Simulation summary

formula  symmetry  case  method  mean density of states in a window of roughly ±0.2 eV centred on EF [states/eV per atom]
Y2Hf2N3(001) slab  C2/m, No. 12  5.5-Å-thick slab  r2SCAN+SOC  0.713